Computed values

PBE+D3 gives a freestanding sheet of AlGaSe2 (remark: doubtful: it includes the strain energy of another functional's geometry) an enthalpy of mixing from the two-dimensional end members GaSe and AlSe of the same structure type of -17.10 meV per atom.